First-principles data

With DD-PBE0 on HSE06 geometries, we obtain for oxygen-site carbon in rock-salt MgO (charge +3, spin 1/2, about Cs symmetry, nucleus: Mg with 6 O at 1.99 to 2.15 Å and 1 C at 2.40 Å, 2.4 Å from the atom with the most spin) (remark: this charge is never the stable one; the isotropic part lacks core polarization) a ²⁵Mg isotropic hyperfine coupling constant of -0.93 MHz and a b(²⁵Mg) = (A∥ − a)/2 of -0.24 MHz. With HSE06, we obtain for nitrogen-site oxygen complexed with silicon-site magnesium in β-N4Si3 [P6_3/m, #176] (charge 0, spin 1/2, on the N site with 3 Si at a mean 1.74 Å, about C1 symmetry, nucleus: Mg with 3 N at 1.91 to 2.00 Å and 1 O at 1.96 Å, part of the defect, 2.0 Å from the atom with the most spin) (remark: the isotropic part lacks core polarization) a ²⁵Mg isotropic hyperfine coupling constant of 3.12 MHz and a b(²⁵Mg) = (A∥ − a)/2 of -0.17 MHz.